First-principles data

At the r²SCAN level, MnNi5In4 [P4/mmm] shows a magnetic moment per atom of 0.45 μB/atom.

According to PBEsol, TaCo2 [Fd-3m] (spins alternating (001) planes) has a magnetic moment per atom of 0.00 μB/atom.

At the r2SCAN+rVV10 level, CrPS2 [C2/m] shows a magnetic moment per atom of 0.00 μB/atom.

According to r2SCAN+rVV10, V3Ti2Se7Te3 [P3m1, trigonal] has a magnetic moment per atom of 0.23 μB/atom.

At the r²SCAN level, L12 Fe3Pt (+3% axial strain in the [110] direction) shows a magnetic moment per atom of 2.32 μB/atom. Experiment gives unstrained Fe3Pt (Cu3Au type, Pm-3m) a saturation moment per atom of 2.24 μB (0 K, ordered state).

At the WC level, TiAgCo2 intermetallic [P4/mmm, tetragonal] shows a magnetic moment per atom of 0.20 μB/atom.

At the HSE06 level, V2MoO6 [P-31m] (+2.4% biaxial strain in the (0001) plane) shows a magnetic moment per atom of 0.44 μB/atom.

At the r2SCAN-L level, CoPt4 intermetallic [I4/mmm, tetragonal] (AFM stacking of FM (101) layers) shows a magnetic moment per atom of 0.00 μB/atom.

At the rev-vdW-DF2 level, SeO4 [C2/c, monoclinic] (remark: not the ground state) shows a magnetic moment per atom of 0.40 μB/atom.

At the PBEsol+SOC level, Mn3Sn [Fm-3m] (-4.5% uniaxial strain along [001], other dimensions held) (remark: not the ground state; doubtful) shows a magnetic moment per atom of 0.25 μB/atom.